* MoSi₂(110) surface step CH₂NH₂(a) → CHNH₂(a) + H(a) (tetragonal phase, Mo/Si-terminated): rev-vdW-DF2 (remark: this method missed its lab check) forward barrier Ea,fwd, referenced to the adsorbed reactant 0.79 eV
* alpha-Al2O3 [R-3c], interstitial H next to interstitial H, charge -1, spin 1/2, about C1 symmetry, nucleus: O with 4 Al at 1.86 to 1.95 Å and 1 H at 2.03 Å, 2.03 Å from the atom with the most spin: PBEsol on HSE06 geometries (remark: this charge is never the stable one) isotropic ¹⁷O hyperfine constant A_iso -36.6 MHz, axial component of the ¹⁷O hyperfine tensor, (A∥ − A_iso)/2 -9.38 MHz, ¹⁷O quadrupolar coupling constant CQ 2.00 MHz, integrated spin magnetization in the atom's Voronoi volume 0.054 electrons
* SiO₂/Si(001) interface, Si dangling bond (backed by three Si, a model of the Pb1 centre) near the interface, 0.6 Å into the Si from interface 2, total charge 0, reaction: Si-H + H′2 → Si-H′ + HH′: HISS (remark: one path at one site in one model; the same calculation in HSE06 missed its lab check) forward activation energy 2.72 eV, backward barrier 2.90 eV, ΔE = E_final − E_initial -0.18 eV
* amorphous HfO₂ with 6.7 OH per 100 Å² of surface, reaction PH2(tBu) → PH(tBu)* + H* (PH2(tBu) = (tert-butyl)phosphine), in-plane cell area 1.19 nm²: rev-vdW-DF2//r2SCAN+rVV10 (remark: r2SCAN+rVV10 missed its lab check on barriers; from a constrained structure, not a true saddle; one patch of a glass that a learned potential made) activation energy from the adsorbed state 1.92 eV, ETS relative to the separated reactants 1.04 eV
* an isolated pair of neutral As and Mo atoms, lowest electronic state found, spin-unrestricted: scalar-relativistic ωB97M-V (remark: unlike r2SCAN's) number of excess majority-spin electrons at a distance of 1.3 Å 1
* reaction Mo(acac)3(g) + 3/2 H2(g) → Mo(s) + 3 CH3CCC(CH3)O(g) + 3 H2O(g), acac: acetylacetonate: rev-vdW-DF2 (remark: this method missed its lab check, putting depositions too far uphill) reaction energy from total electronic energies 6.84 eV, ΔrG at 200 °C, pi = 1 bar for every gas 3.22 eV, ΔrG at 300 °C, pi = 1 bar for every gas 2.47 eV, ΔrG at 400 °C, pi = 1 bar for every gas 1.74 eV
* amorphous Si₃N₄ surface with 4.3 NH₂ nm⁻² and 4.3 NH nm⁻², tetrakis(dimethylamido)hafnium adsorbed on a full inhibitor layer of 2,2,6,6-tetramethyl-3,5-heptanedione (enol) (bound by Hthd + NH2* → C11H19O2* + NH3; 1.7 per nm²), A = 1.16 nm², P = 10 Pa: transition-state theory on optB88-vdW//r2SCAN+rVV10 (remark: not checked against measurements; one patch of a glass that a learned potential made; the slab has a lower form; with estimated vibrations) log10 θ_mol,eq (fractional, non-reactive) at 250 °C -7.2
* pair of neutral Ca and Zn atoms in vacuum, best candidate found for the electronic ground state: scalar-relativistic r2SCAN energy of the highest occupied orbital at an internuclear distance of 0.5 Å -3.89 eV, energy of the highest occupied orbital at an internuclear distance of 0.6 Å -3.68 eV, energy of the highest occupied orbital at an internuclear distance of 0.7 Å -3.52 eV, energy of the highest occupied orbital at an internuclear distance of 0.8 Å -3.52 eV, energy of the highest occupied orbital at an internuclear distance of 0.9 Å -3.53 eV, energy of the highest occupied orbital at an internuclear distance of 1 Å -3.50 eV
* amorphous InGaO_x (In/Ga = 1/2), In atom (bonded to 6 O at 2.07 to 2.23 Å), pristine, quenched model 2: HSE06 on r2SCAN geometries (remark: such values missed their lab check, which had only other elements; a learned potential made the glass) QCC C_Q for In-115 145 MHz
* 2H-MoS₂, Ir at the Mo position: DD-RSH-CAM E_ZPL (hole capture, initial charge -1) 0.79 eV, relaxation energy E_rel (hole capture, initial charge -1) 0.20 eV, mean phonon energy ħω for hole capture at q = -1 19 meV, classical barrier ΔEb for non-radiative hole capture in the -1 charge state 0.44 eV, free-to-bound emission peak (radiative hole capture, initial q = -1) 0.59 eV, emission linewidth at 300 K for hole capture by the -1 charge state 0.25 eV
* IrCl₃ + H₂ → IrH₂Cl₃ (gas phase, oxidative addition): PBE0-D3(BJ)//ωB97X-D3(BJ) (remark: the same calculation in ωB97M-V missed its lab check on activation energies; a lower saddle may exist; strong spin-orbit coupling is left out) H(TS) − H(separated reactants) at 298 K for triplet step 2 of 2 -27.1 kJ/mol
* beta-SiC, C self-interstitial, most stable configuration of each charge state: HSE06 (remark: not checked against measurements) lowest diagonal component of the elastic dipole tensor in its principal axes, for charge state +2 and a Fermi level at the valence band edge (positive if it swells the crystal) 14.0 eV, second-largest principal value of the elastic dipole tensor Pij at q = +2 with the Fermi level at the valence band edge (positive sign for expansion) 14.0 eV, P1 in the +2 charge state for EF = Ev (elastic dipole principal values ordered P1 ≥ P2 ≥ P3, positive for dilatation of the crystal) 20.5 eV
* amorphous InZnO_x (In/Zn = 1/3), O atom (bonded to 1 In and 3 Zn; 2.56 Å from the defect) at interstitial H (charge +1; as a hydroxyl; nearest metals Zn at 2.2 Å, Zn at 2.3 Å, In at 2.7 Å, In at 2.8 Å and Zn at 2.9 Å): r²SCAN (remark: not checked against measurements; a learned potential made the glass; without the cell's charged background, about 0.2 eV higher per unit of positive charge; with the core hole its sign may differ) ΔEB(O 1s, initial state) with respect to the pristine-film O average 0.04 eV, change in the atom's initial-state O 1s binding energy on introducing the defect 0.06 eV
* rhombohedral AlLaO₃ [R-3c, No. 167], H interstitial, net charge +1 e: r²SCAN (remark: such values missed their lab check) O 1s initial-state CLS (binding-energy scale, perfect-crystal reference) of one atom at a distance of 1.0 Å from the defect centre 1.95 eV, O 1s initial-state CLS (binding-energy scale, perfect-crystal reference) of one atom at a distance of 1.7 Å from the defect centre 0.43 eV, O 1s initial-state CLS (binding-energy scale, perfect-crystal reference) of one atom at a distance of 2.2 Å from the defect centre 0.14 eV, O 1s initial-state CLS (binding-energy scale, perfect-crystal reference) of one atom at a distance of 2.6 Å from the defect centre 0.13 eV, O 1s initial-state CLS (binding-energy scale, perfect-crystal reference) of one atom at a distance of 2.7 Å from the defect centre 0.14 eV, O 1s initial-state CLS (binding-energy scale, perfect-crystal reference) of one atom at a distance of 2.9 Å from the defect centre 0.10 eV
* α-cristobalite SiO₂(101) with 4.9 Q3 silanols (single Si-OH) per nm², reaction O-H* + SiMe3(NMe2) → O-SiMe2(NMe2)* + CH4 (first ligand exchange), in-plane supercell area 1.63 nm²: RPBE//r2SCAN+rVV10 (remark: not checked against measurements) ΔE_ads before reaction (negative if bound) 0.02 eV, reaction energy from separated reactants to separated products -1.09 eV, reaction energy ΔE, separated reactants → separated products, at the most favorable site found -1.28 eV, energy of reaction from isolated reactants to adsorbed products, before any product desorbs -0.89 eV, E_des of the gaseous product -0.19 eV
* the reaction Ir(acac)2* → Ir(CH3C(O)CHC(CH2)O)(acac)* + H* on Si-terminated IrSi(011) (axes b < a < c), acac: acetylacetonate: optB88-vdW//rev-vdW-DF2 (remark: the same calculation in rev-vdW-DF2 missed its lab check) forward barrier Ea,fwd, referenced to the adsorbed reactant 0.65 eV
* reaction GeOF₂(g) → GeOF(g) + F(g): B2GP-PLYP-D3(BJ)//ωB97X-D3(BJ) (remark: not checked against measurements) bond dissociation energy at 0 K 4.75 eV
* MoCl₅ adsorbate on Si(111) with a complete Si–H termination layer, associative (non-dissociative) adsorption at 0.87 nm⁻²: rev-vdW-DF2//r2SCAN+rVV10 (remark: not checked against measurements; the gap nearly closes, so it's sensitive to the cell and method) adsorption energy E_ads (negative = exothermic) -0.49 eV
* FSG (SiOF) with 7 at.% F (modeled as Si₃₆F₈O₆₈), reaction Si-O + H2O → Si-OH + H-O of one molecule with one Si-O bond, one typical bond, r = 1.62 Å, θ(Si–O–Si) = 135°, nearest neighbors of attacked Si: 4 O, of leaving O: 2 Si: PBE0-D3(BJ) on r2SCAN+rVV10 geometries (remark: barely checked against measurements; the glass is a bond-switching model; probably about 0.2 eV too low, to judge by coupled cluster on molecules) energy of the transition state with respect to the separated reactants (free molecule and glass) 1.40 eV, activation energy Ea from the lowest-energy pre-reaction state at the bond 1.79 eV
* one Zn atom on a free-standing pristine MoS₂ monolayer with the trigonal prismatic 1H structure: r2SCAN+rVV10 (remark: this method missed its lab check) maximum binding energy over all sites, relative to the free atom (positive = bound) 0.19 eV, transition-state energy relative to the isolated atom, for passage through the sheet 4.98 eV, adsorption energy at the most stable site relative to bulk Zn, negative if more stable than the bulk 1.49 eV, energy change on moving one Zn atom from the bulk to the transition state for crossing the sheet 6.67 eV
* Cu [Fm-3m], Pt on Cu's site at the top of the slip by 1/2[1-10] on (110): PBEsol on r2SCAN geometries (remark: not checked against measurements) E_seg at the site nearest the fault plane, negative for binding 0.176 eV, segregation energy at the lowest-energy site near the fault (negative = bound) 0.003 eV
* Mo on Ta's site in amorphous Ta50N32O18, mean over sites: PBEsol on r2SCAN geometries (remark: not checked against measurements; a learned potential made the glass; the electronic state varies in some hops; some hops differ from the host atom's; sites were chosen for an easy hop of the host's atom) vacancy-mechanism activation energy referenced to Ta self-diffusion, ΔEm − Eb with Eb positive for attraction 0.36 eV
* O₂* dissociation to 2 O* on the Ir(111) surface covered with 1.2 EtCp per nm², slab cell with a surface area of 1.61 nm²: r2SCAN+rVV10//rev-vdW-DF2 (remark: not checked against measurements) ΔEr (each adsorbed species calculated separately) -2.36 eV
* unsupported (100) thin film of β-phase (C2/m) Ga₂O₃ with a thickness of 6 cation layers, 12.2 × 3.0 × 5.8 Å cell setting, 2×1 lateral supercell, uptake of 2 NH₃ per 35 Å² of each surface: r2SCAN+rVV10 (remark: not checked against measurements; some molecules are loosely bound and turn easily; sensitive to the arrangement of H; the k-mesh can miss a band edge) ionisation potential averaged over the two faces 5.19 eV, electron affinity E_vac − EC (avg. of both sides) 2.26 eV, calculated electronic band gap (counting any surface states) 2.92 eV
* InGaZnO₄ in the amorphous state, Ga atom (bonded to 4 O; 3.45 Å from the defect) at an O vacancy holding one H (charge -1; as H on metal; the missing O was bonded to 3 In; nearest metals In at 1.9 Å, In at 2.0 Å, In at 2.2 Å, Zn at 3.0 Å and In at 3.1 Å): r²SCAN (remark: such values missed their lab check; a learned potential made the glass; it may ionize in a larger cell; metals trap two of the electrons, and in HSE06 such forms are almost never as stable as charge +1) ⁷¹Ga NMR quadrupolar coupling parameter C_Q -22.9 MHz, asymmetry ηQ of the quadrupole coupling tensor 0.28
* zincblende BP, Zr at the B position, 1E20 defects/cm3 of charge +1, Zr relaxes away from the ideal site, phonon scattering by carriers not included: r2SCAN + T-matrix and Boltzmann transport (remark: this method missed its lab check on dopants that give free carriers) avg. phonon-defect relaxation rate 1/τ_def (f = 1.5 THz) 0.44 ns⁻¹, avg. phonon-defect relaxation rate 1/τ_def (f = 2 THz) 1.7 ns⁻¹, avg. phonon-defect relaxation rate 1/τ_def (f = 3 THz) 19 ns⁻¹, avg. phonon-defect relaxation rate 1/τ_def (f = 4 THz) 500 ns⁻¹, avg. phonon-defect relaxation rate 1/τ_def (f = 6 THz) 120 ns⁻¹, avg. phonon-defect relaxation rate 1/τ_def (f = 8 THz) 170 ns⁻¹
* wurtzite GaN [P63mc], K on Ga's site, with the pure elements as reservoirs: r2SCAN with HSE06 band edges + a polaron self-interaction correction (remark: not converged with the cell's size; not checked against measurements) formation energy with the Fermi level at midgap 6.42 eV, most stable charge state with the Fermi level at midgap -1 e
* amorphous In-Ga-Zn oxide (In:Ga:Zn = 1:2:1), Zn atom (bonded to 4 O; 3.34 Å from the defect) at interstitial H (charge -1; as a hydroxyl; nearest metals Ga at 2.3 Å, In at 2.5 Å, Ga at 2.6 Å, In at 2.8 Å and Ga at 2.9 Å): r²SCAN (remark: such values missed their lab check; a learned potential made the glass; it may ionize in a larger cell; metals trap two of the electrons, and in HSE06 such forms are almost never as stable as charge +1; includes a lasting rearrangement of the glass) ⁶⁷Zn quadrupole coupling C_Q (eQV_zz/h) 19.9 MHz, asymmetry ηQ of the quadrupole coupling tensor 0.55
* gaseous TaCl4(OCH2CF3), name: tetrachloro(2,2,2-trifluoroethoxo)tantalum: ωB97M-V//ωB97X-D3(BJ) Ta 5d weight in the excess-electron MO of the relaxed anion 68 %, Cl 3p weight in the excess-electron MO of the relaxed anion 25 %, proportion of the additional electron's orbital in the relaxed negative ion not described by the free atoms' occupied shells 7 %, r_rms of the extra electron's orbital in the relaxed anion 1.7 angstrom
* hydroxylated rutile SnO2(110), with 4.7 terminal OH and 4.7 bridging OH per nm², after adsorbing 1.6 HCl per nm², 1.29 nm² slab cell: r2SCAN+rVV10 (remark: sensitive to the slab's thickness) average Bader charge on added Cl atoms coordinated to 1 Sn -0.65 e, d_Cl-Sn (avg.), added Cl bound to 1 Sn 2.454 angstrom
* AlN(0001) with 75% of the surface Al atoms bearing NH₂ and 25% bearing NH₃, reaction N-H* + Ru(acac)3 → N-Ru(acac)2* + Hacac (Ru(acac)3 = tris(acetylacetonato)ruthenium), in-plane cell area 1.00 nm²: r2SCAN+rVV10 (remark: crowded by its periodic images; the polar slab has an unscreened field) dTS(H–O) of the bond formed in the reaction 1.05 angstrom, dTS(Ru–N) of the bond formed in the reaction 2.05 angstrom, N–H separation at the saddle point for the bond that breaks 1.66 angstrom, shorter of the two scissile ruthenium–oxygen bond distances at the transition state 2.15 angstrom, ruthenium–oxygen distance in the transition state for the longer of the two such bonds broken in the reaction 3.89 angstrom, minimum possible magnitude of the transition state's imaginary frequency 51 1/cm
* zincblende InAs [F-43m, No. 216], Be at the In position, [defect] = 1×10²⁰ cm⁻³, q = -1, ignoring scattering from mobile carriers: HSE06 (partly with r2SCAN force constants) + T-matrix and Boltzmann transport (remark: the same calculation in r2SCAN missed its lab check on dopants that give free carriers) average inverse relaxation time for phonon-defect scattering at 0.5 THz (mass term only) 0.045 ns⁻¹, average inverse relaxation time for phonon-defect scattering at 1 THz (mass term only) 0.84 ns⁻¹, average inverse relaxation time for phonon-defect scattering at 1.5 THz (mass term only) 7.1 ns⁻¹, average inverse relaxation time for phonon-defect scattering at 2 THz (mass term only) 44 ns⁻¹